formula, case, functional, "substrate deformation energy E_def,sub [eV]", energy cost of distorting the adsorbate from its free geometry to its adsorbed geometry [eV], interaction energy of the deformed adsorbate and surface [eV], non-local van der Waals contribution to the adsorption energy [eV]
aniline adsorbed on graphite(0001), "coverage 0.77 per nm², intact", r2SCAN+rVV10, 0.01, 0.00, -0.62, -0.42